DFT results

O6Pb2ReZn (#87) by LDA -> computed band gap 0.00 eV
FeY (#194) by HSE06 -> computed band gap 0.00 eV
Se (P42/mnm) by SCAN+rVV10 -> computed band gap 0.00 eV; vs measured: Se (P3121): band gap 1.79 eV
beta′-MoO3 by TASK -> computed band gap 2.21 eV; vs measured: MoO3 (Pnma): band gap 2.9 eV
UAu2Sn (R-3m) by BEEF-vdW -> computed band gap 0.00 eV
BaPdSb (#194) by r²SCAN -> computed band gap 0.00 eV
GeNi2Si3Ti3 (#8) by HSE06 -> computed band gap 0.00 eV
Mn6SiGeC2 (I-42m), +3% biaxial strain in the (001) plane, other dimensions held by r²SCAN -> computed band gap 0.00 eV
CaPbY4O8 (F-43m) by DD-r2SCANH -> computed band gap 5.07 eV
MnPd2Al4 (R-3m), spins alternating (10-10) planes by HSE06 -> computed band gap 0.00 eV
WCo7 (Fm-3m) by r²SCAN -> computed band gap 0.00 eV
AsC2Fe4Se (#187) by HSE06 (remark: doubtful: it relaxed to a cell whose proportions differ from the given one's by over 8%) -> computed band gap 0.00 eV